bare Cu(111), surface Cu atom (bonded to 9 Cu, and to O of the adsorbate; 0.1 Å above the adsorbate-free surface's top heavy atom; one of 2 alike) beside intact adsorbed hexafluoroacetylacetone (enol), coverage 1.14 per nm² by PBEsol ΔSCF on r2SCAN+rVV10 geometries (remark: its lab check passed, but had no case like this) -> Cu 2p3/2 BE (vs. E_F, one-point calibration to experiment) 932.42 eV, Cu 2p3/2 binding energy shift relative to the substrate peak -0.39 eV